First-principles data

Formula; Theory; Nearest surface Mo distance from adsorbate Si [Å]; Nearest surface Mo distance from adsorbate H [Å]; O-H bond length of the adsorbed species [Å]; O-Si bond length of the adsorbed species [Å]; max. Si-H bond length (adsorbate) [Å]
adsorbed SiH2OH on Mo(321); rev-vdW-DF2; 2.53; 1.85; 0.97; 1.68; 1.70